Relaxed structures from a DFT study of a Si dangling bond (backed by three Si, a model of the Pb1 centre) near the interface of SiO2 on Si(001) (model 2)

They can include metastable forms and reference structures, such as a clean host or a free molecule. Learned potentials proposed many of the starting structures, and made any amorphous part.

A reaction's end (H6O84Si167, charge +1, net moment 1 μB), relaxed in HSE06:
257
Lattice="12.1738 0 0 0 12.1738 0 0.0833 -0.0539 29.9199" pbc="T T T"
H 12.107 8.155 0.084
Si 9.047 6.932 0.23
Si 7.023 10.739 0.548
Si 4.108 5.247 0.685
O 7.84 7.918 0.7
Si 0.929 0.396 0.838
O 8.595 5.562 0.96
Si 10.053 3 1.112
O 3.895 6.794 1.102
Si 11.143 7.738 1.113
H 3.523 1.22 1.177
Si 4.912 1.746 1.244
Si 0.013 4.089 1.235
O 2.037 11.418 1.184
Si 10.907 11.63 1.287
O 2.979 9.089 1.926
Si 7.308 8.841 1.956
Si 6.151 0.04 2.227
Si 1.128 2.328 2.308
Si 8.733 4.58 2.258
Si 4.742 3.75 2.382
Si 3.544 7.645 2.443
Si 9.919 1.138 2.504
Si 12.044 6.056 2.484
Si 10.986 9.638 2.486
Si 2.509 10.554 2.482
Si 5.591 8 3.537
Si 6.735 4.261 3.554
Si 9.022 9.182 3.643
Si 4.358 11.489 3.632
Si 7.927 0.652 3.654
Si 2.957 2.995 3.683
Si 1.786 6.662 3.721
Si 10.27 5.448 3.844
Si 11.646 1.808 3.887
Si 0.624 10.21 3.851
Si 6.131 6.117 4.909
Si 3.678 1.156 4.983
Si 7.305 2.467 5.005
Si 4.937 9.709 5.035
Si 8.486 10.986 5.035
Si 2.394 4.823 5.058
Si 9.633 7.341 5.056
Si 0.042 12.096 5.142
Si 10.973 3.645 5.174
Si 1.221 8.415 5.181
Si 4.288 5.472 6.314
Si 1.894 0.559 6.421
Si 5.484 1.823 6.359
Si 9.108 3.026 6.434
Si 7.85 6.696 6.42
Si 11.491 7.88 6.444
Si 3.098 9.087 6.417
Si 6.702 10.357 6.424
Si 10.331 11.533 6.418
Si 0.617 4.265 6.494
Si 4.883 3.653 7.719
Si 3.679 7.259 7.75
Si 6.09 0.007 7.751
Si 9.737 1.188 7.769
Si 1.254 2.391 7.774
Si 8.503 4.866 7.769
Si 12.147 6.082 7.822
Si 7.276 8.523 7.777
Si 10.936 9.718 7.79
Si 2.478 10.911 7.78
Si 7.92 0.581 9.115
Si 11.586 1.775 9.115
Si 3.069 3.036 9.114
Si 6.684 4.247 9.126
Si 1.829 6.714 9.124
Si 5.455 7.914 9.137
Si 9.101 9.116 9.133
Si 0.62 10.33 9.118
Si 4.286 11.571 9.125
Si 10.315 5.459 9.156
Si 3.666 1.201 10.491
Si 7.289 2.388 10.461
Si 10.95 3.596 10.456
Si 2.445 4.87 10.45
Si 6.103 6.096 10.472
Si 9.729 7.311 10.491
Si 1.225 8.53 10.508
Si 4.865 9.75 10.494
Si 8.526 10.942 10.491
Si 12.194 12.13 10.506
Si 9.118 2.959 11.803
Si 0.601 4.252 11.777
Si 4.269 5.485 11.809
Si 7.904 6.732 11.848
Si 6.691 10.371 11.836
Si 1.858 0.567 11.867
Si 5.486 1.791 11.861
Si 11.541 7.944 11.85
Si 3.036 9.191 11.867
Si 10.366 11.503 11.863
Si 1.249 2.442 13.123
Si 8.505 4.822 13.075
Si 12.124 6.069 13.115
Si 3.693 7.334 13.134
Si 9.713 1.133 13.195
Si 4.91 3.661 13.157
Si 7.354 8.603 13.21
Si 10.982 9.725 13.317
Si 2.428 10.948 13.343
Si 6.033 12.127 13.256
Si 11.598 1.797 14.431
Si 10.271 5.426 14.444
Si 1.792 6.749 14.363
Si 3.081 3.042 14.477
Si 6.741 4.266 14.512
Si 5.515 7.972 14.498
Si 7.876 0.516 14.583
Si 9.135 9.175 14.69
Si 4.267 11.505 14.739
Si 0.599 10.356 14.757
Si 2.558 4.991 15.658
Si 7.407 2.44 15.829
Si 10.973 3.6 15.754
Si 6.365 6.209 15.787
Si 9.406 7.117 15.841
Si 3.665 1.29 15.938
Si 12.151 0.154 16.001
Si 1.159 8.355 15.958
Si 4.862 9.577 16.106
Si 8.488 10.988 16.147
O 7.875 6.657 16.399
Si 0.617 4.488 16.913
Si 4.23 6.045 16.991
Si 11.484 7.29 17.103
Si 10.107 0.279 17.231
Si 5.566 1.993 17.173
Si 9.351 2.605 17.168
Si 1.794 0.931 17.324
Si 3.212 8.225 17.27
O 12.124 5.854 17.546
Si 6.746 9.971 17.536
O 5.328 3.356 18.022
O 6.001 0.857 18.234
H 2.17 11.983 18.218
Si 1.472 3.022 18.489
O 11.327 8.062 18.509
O 9.121 3.372 18.619
Si 4.286 4.414 18.661
O 2.995 8.496 18.875
O 2.911 3.617 18.982
Si 6.015 11.622 19.011
O 9.943 10.164 19.137
O 8.835 7.869 19.414
Si 7.285 8.411 19.35
Si 10.502 11.658 19.39
O 6.258 7.145 19.493
Si 10.253 8.645 19.538
O 4.534 11.379 19.62
O 0.502 2.973 19.779
O 12.069 11.705 19.842
O 4.891 4.949 20.055
Si 8.911 3.213 20.225
O 7.067 11.711 20.239
O 7.909 1.982 20.491
Si 2.939 8.315 20.488
O 9.647 0.06 20.637
Si 5.389 6.368 20.64
H 7.067 9.237 20.557
O 2.332 0.021 20.791
O 10.334 2.889 20.907
O 1.445 7.898 20.933
Si 8.126 0.471 21.014
O 8.257 4.496 20.969
O 4.075 7.259 20.981
O 10.985 8.659 20.963
Si 3.655 11.265 20.968
Si 11.912 2.775 21.18
O 3.243 9.729 21.183
Si 0.757 12.117 21.165
O 0.19 1.335 21.743
Si 12.204 7.911 21.721
O 11.715 6.381 21.823
O 6.32 5.988 21.915
O 4.542 11.7 22.233
O 0.115 3.864 22.288
Si 7.35 4.784 22.296
O 0.632 11.001 22.294
H 7.941 0.344 22.46
O 6.592 3.416 22.74
Si 12.004 5.29 22.962
O 0.128 8.645 23.168
O 8.253 5.215 23.575
Si 12.224 10.216 23.561
O 4.985 1.562 23.733
O 1.144 5.777 23.739
Si 4.607 0.001 23.77
O 10.713 10.741 23.809
O 10.809 5.297 24.029
Si 6.114 2.643 24.083
O 3.161 11.92 24.445
Si 9.419 4.792 24.624
O 5.723 11.386 24.614
O 7.331 1.869 24.834
O 9.547 3.182 24.76
O 8.211 10.625 24.793
O 0.976 10.501 24.862
O 3.225 5.223 25.038
O 5.603 6.348 24.966
O 6.324 8.87 24.972
Si 9.726 11.095 25.039
O 5.467 3.739 25.064
O 9.653 0.537 25.231
Si 1.642 5.4 25.211
Si 6.727 10.383 25.356
Si 8.83 1.915 25.453
Si 4.736 5.092 25.5
Si 2.387 10.984 25.5
O 0.97 3.977 25.641
Si 6.036 7.593 25.896
O 3.301 9.713 25.903
O 9.181 5.47 26.079
O 1.263 6.616 26.215
O 10.311 10.193 26.245
O 2.9 2.433 26.572
Si 1.374 2.906 26.791
O 7.355 7.237 26.755
O 0.439 1.561 26.861
O 4.835 7.898 26.931
O 2.132 11.758 26.891
O 8.762 2.207 27.04
O 6.655 10.545 26.986
O 4.736 5.14 27.117
H 3.618 2.638 27.175
Si 8.262 6.018 27.29
Si 3.719 8.99 27.295
O 12.012 8.504 27.519
Si 1.082 7.43 27.6
Si 11.126 9.876 27.588
Si 0.895 0.227 27.693
O 7.3 4.8 27.779
O 2.416 8.29 27.941
O 12.002 11.207 27.883
O 5.421 2.905 28.105
O 1.167 3.691 28.173
Si 5.766 4.495 28.16
O 5.479 0.278 28.296
O 4.417 10.031 28.336
Si 5.82 10.857 28.362
O 9.288 0.15 28.537
O 9.13 6.577 28.547
Si 8.864 1.711 28.555
O 0.908 6.28 28.749
O 10.004 9.784 28.781
Si 5.85 1.659 29.057
O 1.272 0.723 29.194
O 7.442 1.793 29.311
Si 1.302 4.795 29.317
O 9.85 2.644 29.43
O 5.474 5.114 29.615
Si 9.393 11.083 29.604
O 2.857 4.743 29.812

A reaction's end (H6O84Si167, charge +1, net moment 1 μB), relaxed in HSE06:
257
Lattice="12.1738 0 0 0 12.1738 0 0.0833 -0.0539 29.9199" pbc="T T T"
Si 8.781 6.834 0.112
H 10.214 7.412 0.433
Si 7.031 10.752 0.562
Si 4.125 5.264 0.674
O 7.744 7.897 0.676
Si 0.971 0.416 0.842
O 8.57 5.515 0.95
Si 10.061 2.997 1.119
O 3.949 6.815 1.094
H 3.541 1.22 1.203
Si 4.93 1.75 1.243
Si 0.03 4.062 1.244
O 2.061 11.42 1.175
Si 11.666 7.865 1.275
Si 10.94 11.679 1.264
O 2.986 9.092 1.92
Si 7.302 8.856 1.975
Si 6.178 0.058 2.236
Si 1.168 2.328 2.324
Si 8.741 4.558 2.287
Si 4.765 3.761 2.367
Si 3.585 7.658 2.44
Si 9.947 1.151 2.52
Si 11.068 9.742 2.519
Si 2.556 10.572 2.48
Si 12.123 5.984 2.56
Si 6.744 4.261 3.569
Si 5.61 8.017 3.554
Si 9.071 9.152 3.604
Si 4.393 11.501 3.635
Si 7.955 0.658 3.657
Si 2.994 3.01 3.692
Si 1.865 6.672 3.758
Si 11.678 1.82 3.896
Si 10.266 5.465 3.856
Si 0.71 10.258 3.892
Si 6.158 6.127 4.919
Si 3.709 1.168 4.987
Si 7.332 2.47 5.016
Si 4.965 9.728 5.05
Si 8.535 10.981 5.011
Si 2.436 4.822 5.088
Si 9.669 7.359 5.072
Si 11.002 3.657 5.178
Si 1.255 8.431 5.198
Si 0.078 12.132 5.171
Si 4.328 5.479 6.337
Si 1.934 0.577 6.441
Si 5.512 1.828 6.369
Si 9.136 3.036 6.44
Si 7.881 6.706 6.423
Si 3.134 9.098 6.431
Si 6.747 10.356 6.414
Si 10.361 11.535 6.416
Si 0.645 4.275 6.506
Si 11.533 7.89 6.454
Si 6.132 0.01 7.746
Si 4.914 3.657 7.735
Si 9.765 1.192 7.769
Si 1.279 2.405 7.789
Si 8.53 4.875 7.777
Si 12.17 6.091 7.834
Si 3.709 7.272 7.764
Si 7.307 8.532 7.782
Si 10.965 9.73 7.796
Si 2.511 10.926 7.79
Si 7.949 0.587 9.119
Si 11.611 1.776 9.123
Si 3.097 3.043 9.129
Si 6.718 4.251 9.137
Si 1.86 6.718 9.133
Si 5.493 7.92 9.144
Si 9.135 9.12 9.134
Si 0.648 10.336 9.124
Si 4.326 11.572 9.126
Si 10.345 5.462 9.165
Si 3.697 1.204 10.495
Si 7.317 2.39 10.471
Si 10.969 3.597 10.465
Si 2.468 4.878 10.464
Si 6.126 6.101 10.482
Si 9.751 7.318 10.496
Si 1.25 8.538 10.512
Si 4.897 9.759 10.496
Si 8.553 10.947 10.493
Si 0.045 12.135 10.515
Si 9.144 2.958 11.813
Si 0.625 4.25 11.784
Si 4.299 5.487 11.818
Si 6.721 10.373 11.841
Si 1.885 0.566 11.871
Si 5.512 1.793 11.867
Si 7.935 6.732 11.855
Si 11.567 7.942 11.854
Si 3.069 9.191 11.865
Si 10.388 11.503 11.87
Si 1.272 2.442 13.129
Si 8.522 4.822 13.084
Si 12.142 6.069 13.121
Si 3.711 7.341 13.136
Si 9.734 1.133 13.206
Si 4.929 3.659 13.168
Si 7.375 8.606 13.214
Si 11.001 9.723 13.321
Si 2.452 10.946 13.344
Si 6.057 12.128 13.261
Si 11.621 1.793 14.436
Si 1.819 6.744 14.362
Si 3.105 3.038 14.482
Si 6.765 4.264 14.518
Si 10.292 5.422 14.45
Si 5.54 7.966 14.5
Si 7.895 0.515 14.591
Si 9.154 9.171 14.697
Si 4.287 11.502 14.74
Si 0.621 10.348 14.758
Si 2.565 4.985 15.66
Si 7.42 2.438 15.841
Si 10.988 3.595 15.76
Si 6.377 6.205 15.793
Si 9.42 7.111 15.847
Si 3.683 1.284 15.944
Si 12.172 0.146 16
Si 1.171 8.347 15.958
Si 4.877 9.572 16.102
Si 8.505 10.986 16.152
O 7.89 6.654 16.408
Si 0.633 4.483 16.913
Si 4.243 6.04 16.991
Si 11.498 7.28 17.109
Si 10.125 0.279 17.226
Si 5.578 1.99 17.179
Si 9.37 2.599 17.17
Si 1.811 0.919 17.326
Si 3.224 8.221 17.262
Si 6.754 9.974 17.536
O 12.139 5.847 17.556
O 5.328 3.35 18.031
H 2.181 11.972 18.225
O 6.02 0.862 18.25
Si 1.476 3.01 18.479
O 11.332 8.044 18.522
O 9.145 3.354 18.633
Si 4.28 4.409 18.657
O 3.005 8.512 18.866
O 2.908 3.611 18.991
Si 6.028 11.624 19.017
O 9.961 10.169 19.119
Si 7.28 8.414 19.348
O 8.833 7.88 19.422
Si 10.523 11.66 19.383
O 6.256 7.144 19.488
Si 10.254 8.649 19.532
O 4.545 11.39 19.635
O 0.492 2.95 19.764
O 12.086 11.706 19.853
O 4.881 4.946 20.055
Si 8.921 3.208 20.233
O 7.082 11.703 20.248
O 7.93 1.972 20.515
Si 2.939 8.325 20.473
O 9.669 0.053 20.637
Si 5.375 6.369 20.625
H 7.051 9.229 20.561
O 2.341 0.029 20.824
O 10.34 2.926 20.946
O 1.442 7.914 20.918
Si 8.147 0.456 21.018
O 8.232 4.486 20.96
O 4.065 7.263 20.972
O 10.98 8.683 20.963
Si 3.663 11.267 20.976
Si 11.925 2.785 21.177
O 3.241 9.732 21.184
Si 0.762 12.128 21.179
Si 12.202 7.925 21.701
O 0.193 1.347 21.756
O 11.713 6.392 21.783
O 6.295 5.986 21.909
O 4.555 11.679 22.25
O 0.17 3.887 22.265
Si 7.304 4.764 22.269
O 0.619 11.021 22.318
H 7.968 0.319 22.466
O 6.542 3.397 22.716
Si 11.983 5.303 22.924
O 0.128 8.643 23.158
O 8.184 5.18 23.57
Si 12.209 10.209 23.562
O 4.942 1.561 23.744
Si 4.594 -0.005 23.778
O 1.052 5.842 23.782
O 10.689 10.708 23.822
O 10.747 5.27 23.941
Si 6.069 2.649 24.072
O 3.146 11.897 24.444
Si 9.384 4.741 24.559
O 5.722 11.42 24.648
O 9.534 3.135 24.698
O 8.191 10.55 24.811
O 7.284 1.899 24.856
O 5.438 6.369 24.91
O 6.222 8.882 24.943
O 0.95 10.487 24.877
O 5.408 3.757 25.034
O 3.112 5.176 25.033
Si 9.696 11.061 25.042
O 9.585 0.502 25.216
Si 1.542 5.411 25.237
Si 8.8 1.902 25.432
Si 6.694 10.367 25.361
Si 4.631 5.083 25.465
Si 2.356 10.988 25.506
O 0.841 3.997 25.651
Si 5.933 7.587 25.837
O 3.266 9.726 25.948
O 9.16 5.405 26.029
O 1.213 6.605 26.291
O 10.301 10.202 26.272
O 2.817 2.485 26.526
O 7.286 7.173 26.619
Si 1.297 2.943 26.797
O 0.37 1.596 26.915
O 4.802 7.897 26.947
O 2.09 11.801 26.874
O 8.797 2.219 27.018
O 6.638 10.502 26.997
O 4.644 5.135 27.085
H 3.533 2.597 27.157
Si 8.158 5.943 27.16
Si 3.696 8.995 27.328
O 11.984 8.523 27.6
Si 11.105 9.902 27.622
Si 0.871 0.256 27.708
O 7.205 4.732 27.66
Si 1.051 7.449 27.659
O 11.984 11.23 27.923
O 2.395 8.296 27.984
O 5.314 2.879 28.085
Si 5.677 4.464 28.103
O 1.148 3.765 28.169
O 5.482 0.262 28.292
O 4.409 10.023 28.371
Si 5.818 10.841 28.375
Si 8.852 1.74 28.54
O 8.963 6.519 28.463
O 9.26 0.174 28.558
O 0.852 6.338 28.849
O 9.98 9.802 28.81
Si 5.82 1.658 29.038
O 1.299 0.747 29.196
O 7.41 1.859 29.249
Si 1.292 4.83 29.345
O 9.829 2.667 29.437
O 5.464 5.112 29.563
Si 9.381 11.111 29.628
O 2.851 4.791 29.82

A reaction's end (H6O84Si167, charge +1, net moment 1 μB), relaxed in r2SCAN:
257
Lattice="12.1738 0 0 0 12.1738 0 0.0833 -0.0539 29.9199" pbc="T T T"
H 12.131 8.178 0.064
Si 9.069 6.943 0.203
Si 7.02 10.744 0.531
Si 4.109 5.245 0.665
O 7.856 7.929 0.667
Si 0.932 0.403 0.815
O 8.605 5.571 0.929
H 3.523 1.227 1.124
Si 10.062 3.002 1.087
O 3.867 6.795 1.067
Si 11.164 7.749 1.089
Si 4.91 1.755 1.216
Si 0.026 4.09 1.213
O 2.038 11.415 1.152
Si 10.904 11.639 1.258
Si 7.313 8.842 1.932
O 2.978 9.092 1.902
Si 6.144 0.047 2.209
Si 8.734 4.584 2.229
Si 1.132 2.329 2.296
Si 4.736 3.753 2.368
Si 3.54 7.643 2.419
Si 9.916 1.143 2.483
Si 12.053 6.06 2.46
Si 10.987 9.647 2.463
Si 2.507 10.559 2.46
Si 6.737 4.265 3.533
Si 5.59 7.994 3.515
Si 7.925 0.655 3.637
Si 9.025 9.183 3.626
Si 4.354 11.492 3.619
Si 2.957 2.998 3.677
Si 1.789 6.663 3.709
Si 10.273 5.45 3.821
Si 0.623 10.216 3.835
Si 11.644 1.808 3.873
Si 6.13 6.117 4.897
Si 3.676 1.157 4.978
Si 7.305 2.471 4.992
Si 9.636 7.341 5.042
Si 4.935 9.706 5.018
Si 8.486 10.987 5.021
Si 2.394 4.827 5.053
Si 0.041 12.1 5.133
Si 10.973 3.649 5.161
Si 1.221 8.42 5.168
Si 4.289 5.473 6.311
Si 1.892 0.56 6.419
Si 5.486 1.825 6.353
Si 9.108 3.03 6.426
Si 7.851 6.698 6.41
Si 11.492 7.882 6.437
Si 3.097 9.088 6.41
Si 6.7 10.357 6.413
Si 10.33 11.535 6.411
Si 0.616 4.265 6.488
Si 6.09 0.006 7.747
Si 4.883 3.653 7.719
Si 3.678 7.262 7.749
Si 9.734 1.19 7.766
Si 1.252 2.393 7.774
Si 8.502 4.868 7.766
Si 12.146 6.084 7.819
Si 7.275 8.524 7.772
Si 10.934 9.72 7.786
Si 2.477 10.912 7.779
Si 7.918 0.582 9.117
Si 11.583 1.777 9.119
Si 3.068 3.036 9.118
Si 6.684 4.248 9.128
Si 1.828 6.714 9.126
Si 5.456 7.915 9.139
Si 9.101 9.117 9.133
Si 0.618 10.33 9.121
Si 4.286 11.57 9.127
Si 10.314 5.46 9.157
Si 3.665 1.202 10.497
Si 7.288 2.39 10.468
Si 10.947 3.597 10.464
Si 2.443 4.87 10.458
Si 6.1 6.097 10.478
Si 9.727 7.311 10.495
Si 1.223 8.529 10.514
Si 4.864 9.75 10.501
Si 8.523 10.942 10.497
Si 12.191 12.13 10.513
Si 9.115 2.962 11.816
Si 0.599 4.251 11.79
Si 4.267 5.485 11.819
Si 6.691 10.368 11.849
Si 1.856 0.567 11.877
Si 5.484 1.793 11.872
Si 7.903 6.731 11.857
Si 11.54 7.942 11.859
Si 3.035 9.189 11.877
Si 10.363 11.503 11.874
Si 1.248 2.441 13.14
Si 8.502 4.826 13.094
Si 12.122 6.069 13.132
Si 9.711 1.135 13.21
Si 4.904 3.661 13.174
Si 3.688 7.332 13.15
Si 7.352 8.599 13.227
Si 10.977 9.722 13.329
Si 6.033 12.127 13.268
Si 2.425 10.947 13.356
Si 1.791 6.744 14.386
Si 11.596 1.797 14.453
Si 3.079 3.04 14.502
Si 6.735 4.27 14.533
Si 10.268 5.432 14.467
Si 5.512 7.966 14.518
Si 7.872 0.519 14.602
Si 9.135 9.17 14.713
Si 0.594 10.353 14.772
Si 4.267 11.504 14.753
Si 2.551 4.987 15.69
Si 7.403 2.446 15.85
Si 10.97 3.604 15.775
Si 6.355 6.206 15.82
Si 9.403 7.116 15.878
Si 12.144 0.148 16.024
Si 3.666 1.284 15.962
Si 1.155 8.355 15.98
Si 4.859 9.576 16.124
Si 8.486 10.987 16.168
O 7.869 6.654 16.435
Si 0.61 4.483 16.948
Si 4.22 6.038 17.035
Si 11.485 7.291 17.138
Si 5.568 1.989 17.2
Si 9.35 2.609 17.192
Si 10.1 0.278 17.262
Si 1.795 0.909 17.345
Si 3.209 8.23 17.297
O 12.129 5.855 17.595
Si 6.747 9.957 17.553
O 5.318 3.337 18.073
O 6.029 0.847 18.248
H 2.168 11.953 18.233
Si 1.458 2.995 18.513
O 11.334 8.084 18.538
O 9.13 3.386 18.642
Si 4.268 4.399 18.702
O 2.999 8.533 18.898
O 2.891 3.599 19.028
Si 6.019 11.609 19.026
O 9.893 10.163 19.178
O 8.833 7.84 19.424
Si 7.279 8.385 19.36
Si 10.481 11.652 19.422
O 6.249 7.119 19.495
Si 10.238 8.644 19.563
O 4.524 11.38 19.616
O 0.466 2.92 19.788
O 12.053 11.671 19.865
O 4.872 4.934 20.099
Si 8.897 3.216 20.245
O 7.059 11.699 20.268
O 7.886 1.983 20.488
Si 2.937 8.334 20.51
H 7.06 9.203 20.574
O 9.639 0.069 20.675
Si 5.376 6.364 20.659
O 2.322 0.031 20.795
O 1.437 7.919 20.944
Si 8.109 0.478 21.036
O 10.307 2.884 20.954
O 8.239 4.506 20.974
O 4.067 7.266 20.996
O 10.967 8.664 20.992
Si 3.652 11.28 20.973
Si 11.89 2.744 21.203
O 3.249 9.743 21.219
Si 0.749 12.095 21.182
Si 12.195 7.905 21.731
O 0.158 1.3 21.774
O 11.719 6.365 21.799
O 6.309 6.002 21.939
O 4.553 11.741 22.222
O 0.13 3.844 22.291
Si 7.34 4.793 22.309
O 0.662 10.963 22.303
H 7.916 0.372 22.483
O 6.588 3.418 22.751
Si 12.016 5.281 22.947
O 0.117 8.617 23.193
O 8.252 5.228 23.581
Si 12.224 10.195 23.57
O 1.161 5.782 23.713
Si 4.594 0.019 23.769
O 4.96 1.585 23.76
O 10.713 10.742 23.79
O 10.822 5.296 24.017
Si 6.116 2.644 24.097
O 3.138 11.915 24.42
Si 9.43 4.788 24.611
O 5.708 11.401 24.617
O 9.55 3.173 24.724
O 7.334 1.845 24.826
O 8.206 10.645 24.764
O 6.322 8.882 24.949
O 0.963 10.485 24.883
O 3.244 5.21 25.014
O 5.614 6.355 24.959
Si 9.727 11.094 25.023
O 5.505 3.746 25.098
O 9.671 0.536 25.232
Si 1.659 5.396 25.185
Si 6.726 10.395 25.339
Si 8.837 1.912 25.437
Si 4.751 5.099 25.503
Si 2.388 10.974 25.492
O 0.98 3.97 25.604
Si 6.053 7.605 25.882
O 3.318 9.706 25.877
O 9.207 5.457 26.072
O 1.285 6.612 26.195
O 10.302 10.177 26.224
O 2.917 2.439 26.555
O 7.386 7.252 26.726
O 0.453 1.55 26.819
Si 1.383 2.902 26.761
O 4.863 7.91 26.935
O 2.152 11.746 26.89
O 8.768 2.228 27.02
O 6.669 10.544 26.973
O 4.731 5.164 27.122
H 3.63 2.654 27.166
Si 8.282 6.026 27.27
Si 3.732 8.996 27.281
O 12.018 8.496 27.494
Si 1.095 7.427 27.582
Si 11.128 9.868 27.566
Si 0.901 0.224 27.669
O 7.31 4.817 27.764
O 2.426 8.294 27.927
O 12.002 11.205 27.856
O 5.436 2.921 28.083
O 1.152 3.687 28.142
Si 5.775 4.514 28.152
O 5.501 0.296 28.264
O 4.413 10.056 28.317
Si 5.826 10.869 28.344
O 9.281 0.145 28.494
Si 8.875 1.715 28.53
O 9.158 6.588 28.52
O 0.921 6.277 28.733
O 10.005 9.776 28.762
Si 5.865 1.675 29.038
O 1.271 0.736 29.169
O 7.459 1.813 29.301
Si 1.314 4.785 29.29
O 9.88 2.636 29.401
O 5.496 5.126 29.616
Si 9.39 11.084 29.576
O 2.881 4.72 29.759
